Crystal	System	Theory	Remark	Result
OH-terminated amorphous HfO2 (6.7 OH nm⁻²)	reaction O-H* + HfCp(OMe)3 → O-Hf(C5H5)(OMe)2* + MeOH (HfCp(OMe)3 = (cyclopentadienyl)trimethoxohafnium) at a full inhibitor layer of (dimethylamino)trimethylsilane (bound by SiMe3(NMe2) + H* → SiC3H9* + C2H7N; 2.5 per nm²), cell footprint 1.19 nm²	optB88-vdW//r2SCAN+rVV10	not checked against measurements; one patch of a glass that a learned potential made	transition-state energy referenced to the reactants at infinite separation 0.01 eV; activation barrier from the adsorbed state 1.16 eV; ETS(inhibited) − ETS(uninhibited), each at its best site 1.87 eV; reaction energy with the products still adsorbed, referenced to the separated reactants -0.15 eV; energy of the separated products relative to the separated reactants -0.06 eV
clean copper (100) surface	reaction MoCl5 → MoCl5* (between the inhibitors) at a full inhibitor layer of butanethiol (bound by BuSH → C4H9S* + ½ H2; 5.9 per nm²), less one molecule per cell,, cell footprint 1.01 nm²	optB88-vdW//r2SCAN+rVV10	not checked against measurements; the inhibitors move aside, over an unknown barrier; the reference layer relaxed to a lower form; the top may be a constrained point on the way into the layer	transition-state energy referenced to the reactants at infinite separation -1.36 eV
clean tungsten (110) surface	reaction [C3H4F3S]* + Hf(NMe2)4 → NMe2* + [C3H4F3S]Hf(NMe2)3 (Hf(NMe2)4 = tetrakis(dimethylamido)hafnium) at a full inhibitor layer of CF3C2H4SH (bound by CF3C2H4SH → C3H4SF3* + ½ H2; 6.1 per nm²), cell footprint 1.48 nm²	r2SCAN+rVV10	not checked against measurements; an inhibitor lifts off the surface, over an unknown barrier; from a constrained structure, not a true saddle	transition-state energy referenced to the reactants at infinite separation 9.35 eV; activation barrier from the adsorbed state 9.96 eV
bare TiN(100)	reaction Mo(CO)6 → Mo(CO)5* + CO* at a full inhibitor layer of benzenethiol (bound by PhSH → C6H5S* + ½ H2; 2.8 per nm²), 1.78 nm² cell	rev-vdW-DF2//r2SCAN+rVV10	not checked against measurements; from a constrained structure, not a true saddle; the inhibitors move aside, over an unknown barrier	transition-state energy referenced to the reactants at infinite separation 1.08 eV; ETS(inhibited) − ETS(uninhibited), each at its best site 1.65 eV
amorphous SiO2 after drying, with exposed, strained Si and a free OH coverage of 1.4 per nm²	reaction O-H* + HfCl4 → O-HfCl3* + HCl at a full inhibitor layer of (dimethylamino)trimethylsilane (bound by SiMe3(NMe2) → SiC3H9* + C2H6N*; 0.7 per nm²), cell footprint 1.45 nm²	ωB97M-V//r2SCAN+rVV10	not checked against measurements; one patch of a glass that a learned potential made; the slab has a lower form	transition-state energy referenced to the reactants at infinite separation -0.29 eV; activation barrier from the adsorbed state 0.77 eV; ETS(inhibited) − ETS(uninhibited), each at its best site -0.02 eV; reaction energy with the products still adsorbed, referenced to the separated reactants -0.74 eV; energy of the separated products relative to the separated reactants -0.50 eV
bare Ru(0001)	reaction Ru(tmm)(CO)3 → Ru(tmm)(CO)2* + CO* (Ru(tmm)(CO)3 = tricarbonyl(trimethylenemethane)ruthenium) at a full inhibitor layer of diethyl disulfide (bound by Et2S2 → 2 C2H5S*; 2.5 per nm²), 1.57 nm² cell	rev-vdW-DF2//r2SCAN+rVV10	not checked against measurements; from a constrained structure, not a true saddle; the inhibitors move aside, over an unknown barrier; the top may be a constrained point on the way into the layer	transition-state energy referenced to the reactants at infinite separation 0.75 eV; ETS(inhibited) − ETS(uninhibited), each at its best site 4.09 eV